First-principles data

Task: estimate the DFT (PBEsol) result for a 3-atom Mg cluster on bare θ-TaN(0001), ending in Ta (lowest form found, unreacted with the surface) (remark: the same calculation in r2SCAN+rVV10 missed its lab check).
Answer: Eb/n relative to isolated adatoms (positive = attractive) -0.07 eV, E_(N−1) + E1 − EN (adsorbed clusters and isolated adatom) -0.08 eV, E/atom above the bulk metal -0.62 eV and average energy per atom needed to remove all atoms of the cluster from the surface to vacuum as free atoms 2.34 eV

Q: What does optB88-vdW//rev-vdW-DF2 give for the reaction Si3H8* → SiH3SiHSiH3* + H* on Si-terminated TaSi2(10-12) precovered with 7.9 CH3 per nm² (1.53 nm² cell) (remark: the same calculation in rev-vdW-DF2 missed its lab check on clean surfaces' barriers; the layer has a lower arrangement that the search missed; the saddle has no imaginary mode on a rigid slab; the surface itself rearranges; counts from the reactant's rearranged layer; the top may be too high, as its layer is in a higher form than the reactant's; any barrier to entering the layer is left out; the saddle is mainly another motion than the bond's breaking; further bonds break past the saddle)?
A: The ETS − E(gas-phase reactant) is 1.32 eV.

Task: estimate the r²SCAN+rVV10 result for the etch reaction CuCl(s) + dmpe(g) → CuCl(dmpe)(g) (dmpe = 1,2-bis(dimethylphosphino)ethane) of bulk CuCl (F-43m).
Answer: overall reaction energy, normalised to the number of atoms removed -0.42 eV

Task: estimate the DD-r²SCAN + one-dimensional multiphonon theory with HSE06 coupling result for N on O's site in HfZrO4 (Pc) (on the O site with 2 Hf + 1 Zr neighbours at a mean 2.11 Å, net spin 1 μB at charge +2 and 0 μB at charge +1, in a metastable form at charge +2) (remark: the host also self-traps holes; other routes probably dominate; such values missed their lab check badly, and real capture can be far faster).
Answer: hole-capture cross section of the +1 charge state at room temperature, direct multiphonon process 3.1e-19 cm²

Q: What does DD-PBE0 give for interstitial O in amorphous In-Ga-Zn oxide (In:Ga:Zn = 2:1:2) (at a site where it rests at charge 0 as a peroxide ion, with O bonded to Zn at 2.10 Å, In at 2.20 Å, In at 2.23 Å, and O bonded to In at 2.30 Å, In at 2.41 Å, In at 2.44 Å) (remark: a learned potential made the glass; not checked against measurements, and a related check on crystals missed; one site in one model)?
A: The (0/-2) thermodynamic transition level below the conduction band edge is 1.28 eV and the (0/-2) thermodynamic transition level above the valence band edge is 1.96 eV.

Task: estimate the r²SCAN with semicore states result for an O atom (bonded to 1 In and 3 Zn at 1.98 to 2.13 Å) (the higher in coupling of 2 such) in amorphous In-Zn oxide (In:Zn = 1:5) (defect-free, quenched sample 6) (remark: such values missed their lab check; a learned potential made the glass).
Answer: ¹⁷O quadrupole coupling C_Q (eQV_zz/h) 3.21 MHz

Task: estimate the PBEsol on r²SCAN geometries result for Cd replacing Al (Cd_Al) in Al3Sc (scandium trialuminide) (Pm-3m, No. 221) (chemical potentials bounded by the elemental phases or spontaneous vacancy formation, competing compounds not considered) (remark: not checked against measurements).
Answer: solution energy of Cd under Al-rich conditions, relative to bulk Cd 0.34 eV and solution energy of Cd under Sc-rich conditions, relative to bulk Cd -0.29 eV

Q: What does transition-state theory on r²SCAN+rVV10 give for an individual gold adatom on the surface of monolayer 1T-HfSe2 (remark: this method missed its lab check on barriers; may depend on the cell and k-mesh)?
A: The hop frequency per pathway in the easiest direction at 25 °C is 2.6e+09 s⁻¹, the hop frequency per pathway in the easiest direction at 100 °C is 1e+10 s⁻¹, the hop frequency per pathway in the easiest direction at 250 °C is 4.8e+10 s⁻¹ and the hop frequency per pathway in the easiest direction at 400 °C is 1.1e+11 s⁻¹.

Task: estimate the rev-vdW-DF2 result for a bilayer of PtSSe (S-Pt-Se from the bottom) on SnS2 sliding from AbC AcB to AbC BaC stacking (sites lettered from the bottom, anions in capitals, strained to a common lattice) (remark: not checked against measurements).
Answer: in-plane lattice constant 3.651 Å, change in the electrostatic potential discontinuity, top-side minus bottom-side vacuum -212.5 mV and switchable out-of-plane polarization P_2D (half the absolute change in dipole per area) 0.941 pC/m

Q: What does r²SCAN with HSE06 band edges give for Na replacing Al (Na_Al) in Al3 Ga1 P4 (P-43m, No. 215) (ordered phase of the alloy, optimal growth conditions for incorporation, chemical potentials of -0.71 eV (Na) and -1.18 eV (Al) relative to their elemental references) (remark: the defect may not keep this charge in a larger cell; not checked against measurements)?
A: The charge-state +2 formation energy (EF at the VB maximum) is 3.56 eV.

Q: What does rev-vdW-DF2 give for an ordered monolayer of the thiol C18H38S (R-SH → RS* + H*, R = octadecyl, H* on a surface anion) on bare tetragonal SrTiO3(001), TiO2-ended (grafting density 4.95 molecules/nm², 3 per simulation cell) (remark: this kind of calculation missed its lab check; protons moved, so the layer isn't quite the equation's product)?
A: The d_SAM (top uncoated-surface atom to top adsorbate atom, excl. H) is 22.1 Å.

Task: estimate the optB88-vdW//rev-vdW-DF2 result for SiH overlayer on Ir(100) (A = 1.19 nm²) (remark: a forced packing, past saturation).
Answer: average formation energy per adsorbed species at 14.3 per square nanometre, relative to SiH4 and H2 in the gas phase -1.42 eV

Task: estimate the rev-vdW-DF2 result for a 3-atom Re cluster on α-cristobalite SiO2(101) with 4.9 single silanols per nm² (unreacted with the surface) (remark: the same calculation in r2SCAN+rVV10 missed its lab check; may include a change of the surface itself; rests on an intact structure that is metastable against reacting with the surface; the flat form isn't level).
Answer: E_upright/heaped − E_flat 0.11 eV

Task: estimate the r²SCAN+rVV10 result for a bilayer of WSiGeN4 (N-Si-N-W-N-Ge-N from the bottom) in AbBcBbA CbBaBbC stacking (sites lettered from the bottom, anions in capitals) (remark: not checked against measurements).
Answer: energy relative to the AbBcBbA BaAcAaB stacking 44.54 meV per unit cell, ΔV (top vacuum − bottom vacuum) -984.9 mV and Δne transferred from the lower to the upper layer -0.52 ×10¹² cm⁻²

Q: What does hybrid DFT (HSE06) give for La replacing Hf (La_Hf) in o-hafnium(IV) oxide (Pca2_1, No. 29) (charge 0, spin 1/2, about C1 symmetry, nucleus: Hf with 7 O at 2.03 to 2.27 Å, 4.01 Å from the atom with the most spin) (remark: a lower, rearranged state exists; the electron may be partly the host's own; the isotropic part lacks core polarization)?
A: The hafnium-177 hyperfine interaction tensor eigenvalue closest to zero is 8.02 MHz, the intermediate-magnitude principal value of the ¹⁷⁷Hf hyperfine tensor is 8.23 MHz and the ¹⁷⁷Hf principal hyperfine coupling constant (largest in magnitude) is 23.0 MHz.

Task: estimate the r²SCAN+rVV10 result for the band of the symmetric Si-O stretch of O bonded to C and Si (mixed with the skeletal bend at CH bonded to two C; the lower in wavenumber of 2 such; one mode per cell) at the reacting site after the step Si-H* + SiPh(OMe)3 → Si-SiPh(OMe)2* + MeOH on (2×1)-reconstructed Si(100) surface with each dimer atom capped by a single H (simulation cell of 1.2 nm²) (remark: the product may have lower forms).
Answer: harmonic vibrational frequency 692 cm-1 and harmonic frequency of the deuterated isotopologue (D replacing H) 668 cm-1

Q: What does ωB97M-V/SMD//B3LYP-D4 give for the aqueous cleavage of the Si-O bond of Si(OH)3-OB(OH)3⁻ (a cluster model of borosilicate glass) by HF with HCl (3 further explicit waters, etchant at 1 mol/L, its parts already together, associative path) (remark: this method missed its lab check)?
A: The relative Gibbs energy of intermediate 4 (adduct, 25 °C, separated reactants taken as zero) is -28.1 kJ mol⁻¹, the relative Gibbs energy of transition state 5 (Si–O scission, 25 °C, separated reactants = 0) is -23.4 kJ mol⁻¹ and the Gibbs free energy of the product complex relative to the separated reactants at 25 °C is -52.0 kJ mol⁻¹.

Task: estimate the r²SCAN + a Boltzmann size-effect model result for B4 Co2 Mo1 (Immm, No. 71) ((001)-oriented single crystal, current in the (001) plane at 90° to [100], completely diffuse boundary scattering at the surfaces) (remark: not checked against measurements; its bulk resistivity comes from a calculation that missed its lab check).
Answer: 295 K resistivity of a 5 nm-thick film 16.6 micro-ohm cm, 295 K resistivity of a 10 nm-thick film 12.9 micro-ohm cm and 295 K resistivity of a 20 nm-thick film 10.9 micro-ohm cm

Task: estimate the r²SCAN with semicore states result for an O atom (bonded to 3 Ga at 1.81 to 1.89 Å) in amorphous Ga2O3 (a-Ga2O3) (pristine, quenched model 6) (remark: such values missed their lab check; a learned potential made the glass).
Answer: ¹⁷O quadrupole coupling C_Q (eQV_zz/h) 5.78 MHz

Q: What does hybrid DFT (HSE06) give for B on S's site in zinc-blende ZnS (F-43m)?
A: The zero-phonon line for hole capture in charge state -1 is 1.75 eV, the Franck–Condon shift for hole capture at charge -1 is 0.59 eV, the average phonon energy for hole capture in charge state -1 is 30 meV, the lower bound on the Huang–Rhys factor S for hole capture in charge state -1 is 19.6, the classical nonradiative hole-trapping barrier (defect charge -1 before capture) is 0.57 eV and the emission peak energy for radiative hole capture in charge state -1 is 1.16 eV.

Task: estimate the r²SCAN+rVV10 result for a single Na adatom on bare GaN(10-10).
Answer: shortest distance to an N atom at the most stable adsorption site 2.35 Å, vertical adatom height in the most favourable adsorption site, referenced to the clean surface's outermost atom 1.81 Å, Bader charge in the ground-state adsorption site 0.86 e and unsigned Hirshfeld spin moment of the adatom in its ground-state adsorption site 0.13 μ_B

Task: estimate the RPBE on rescaled r²SCAN geometries result for the N-S pair (interstitial N and S on Ru's site) in Ru (P63/mmc) (96-site supercell, 3.66 Å apart, sharing no host neighbours, N beside 6 Ru) (remark: not checked against measurements; the interaction reaches far, so further shells and periodic images may matter).
Answer: binding energy of the complex (positive if association is favoured) 0.265 eV

Task: estimate the r²SCAN+rVV10 result for a short-circuited TiN(111)/Al0.67Sc0.33N(0001)/TiN(111) capacitor with a wurtzite film and Ti-terminated electrodes (8 cation planes thick, ordered alloy with zigzag chains of the rarer cation, rock-salt TiN strained to fit the film, abrupt single-domain model, with 1/3 H added for each outermost cation at its top interface, polarized away from the top interface) (remark: not checked against measurements; the electrode is strained by up to 5.6%).
Answer: out-of-plane zero-field polarization of the structure at the film center, relative to the layered hexagonal phase 112.6 μC cm⁻², D at the film center 115.6 μC cm⁻² and out-of-plane strain at the film centre with respect to bulk constrained to the same in-plane lattice 0.8 %

Task: estimate the optB88-vdW//rev-vdW-DF2 result for *Rh(CH2CHCH2)3 → *Rh(CH2CHCH2)2(CH2CHCH) + *H on CO*-precovered Rh(211), 7.3 CO* nm⁻² (A = 1.78 nm²) (remark: the same calculation in rev-vdW-DF2 missed its lab check on clean surfaces' barriers; the barrier may be too high, as the path starts above the reactants' lowest state; it binds differently on the clean surface).
Answer: change in transition-state energy from the clean surface, with both energies relative to the gas 2.22 eV